α-cristobalite SiO2(101) with an F coverage of 4.9 nm⁻², ligand transfer F* + BI3 → I* + BFI2, which hands I to a top Si atom (originally bonded to 3 O and 1 F), surface unit cell of 1.63 nm²; RPBE//r2SCAN+rVV10 (remark: r2SCAN+rVV10 missed its lab check on barriers); activation barrier relative to the adsorbed state: 1.68 eV; ETS − E_separated reactants: 1.95 eV; Ea,rev (from the adsorbed products): 1.66 eV; effective barrier including desorption, defined as the largest rise from any state to a later state: 1.95 eV
Ge(111):H (1 H per top Ge), etch step (*Ge)Ge(OH)3 + HF(g) → *GeH + GeF(OH)3(g) (HF breaking the last Ge-Ge back bond; once the site has reacted with 2 H2O), 1.25 nm² supercell; HSE06-D3(BJ)//r2SCAN+rVV10 (remark: r2SCAN+rVV10 missed its lab check on barriers); activation barrier relative to the adsorbed reactants: 2.11 eV; energy of the transition state with respect to the infinitely separated reactants: 1.60 eV
2×1-reconstructed Si(001) with all other surface sites terminated by Cl, reaction C2H2(g) → C2H2* (addition to dangling bonds; one C atom bonds to each site) at the two atoms of one dimer (bare Si and bare Si), 2.36 nm² surface cell; HSE06-D3(BJ)//r2SCAN+rVV10 with a ωB97M-V cluster correction (remark: r2SCAN+rVV10 missed its lab check on barriers); energy barrier relative to the adsorbed reactants: 0.00 eV; barrier height measured from the separated reactants: -0.75 eV; backward energy barrier: 2.49 eV
β-Si3N4(0001) with surface group densities of 6.0 nm⁻² for NH2 and 6.0 nm⁻² for NH, etch step (*N)2(*NH)SiF + HF(g) → (*N)2SiF2···*NH2 (HF adding across the Si-N back bond (to *NH); biaxially strained by -2%), 1.44 nm² supercell; r2SCAN+rVV10 (remark: this method missed its lab check on barriers; a lower path may exist); activation barrier relative to the adsorbed reactants: 1.49 eV
Si0.5Ge0.5(100)-(2×1), with one F on each dimer atom, etch step F2(g) → F (on a further Ge) + F (on the site's neighbour Si and a further Ge), with the surface's Si-Ge parted (the first reaction of F2 near the Si-Si back bond of (*Si)2SiF2; once the site has reacted with 1 F2), near the site: one Si that starts bonded to Si at 2.33, Ge at 2.39, Ge at 2.39 and Ge at 2.40 Å, 1.22 nm² cell; HSE06-D3(BJ)//r2SCAN+rVV10 (remark: r2SCAN+rVV10 missed its lab check on barriers; another bond may react more easily; one random arrangement of the alloy); activation barrier relative to the adsorbed reactants: 0.11 eV; energy of the transition state with respect to the infinitely separated reactants: 0.11 eV; energy barrier for the reverse reaction: 4.68 eV; effective barrier (largest energy rise from an earlier to a later state along the pathway): 0.11 eV
hydroxylated α-Al2O3(0001), with 15.3 bridging OH per nm², reaction O-H* + AlHMe2 → O-AlMe2* + H2 (first ligand exchange), 1.37 nm² surface cell; RPBE//r2SCAN+rVV10 (remark: r2SCAN+rVV10 missed its lab check on barriers; a higher saddle may lie on the way; other bonds change too); energy barrier relative to the adsorbed reactants: 0.43 eV; barrier height measured from the separated reactants: -0.29 eV; Ea,rev (from adsorbed products): 0.80 eV
H-free amorphous silicon oxycarbide with 9 at.% C (Si42C10O64 model), reaction Si-C + H2S → Si-SH + H-C of one molecule with one Si-C bond, reaction at the bond whose TS lies lowest of those examined; r2SCAN on r2SCAN+rVV10 geometries (remark: barely checked against measurements; the glass is a bond-switching model; probably about 0.2 eV too low, to judge by coupled cluster on molecules); E_act with respect to the molecule's most favorable state next to the bond: 2.04 eV
α-AlF3(01-12) at its sixfold site, ligand transfer F* + SiCl(CH3)3 → Cl* + SiF(CH3)3, which hands Cl to a top Al atom (originally bonded to 6 F), 1.92 nm² cell; HSE06-D3(BJ)//r2SCAN+rVV10 (remark: r2SCAN+rVV10 missed its lab check on barriers; a higher saddle may lie on the way; a lower path may exist; the barrier may be largely the molecule's release from another site); activation barrier relative to the adsorbed state: 2.08 eV; ETS − E_separated reactants: 0.99 eV; Ea,rev (from the adsorbed products): 1.60 eV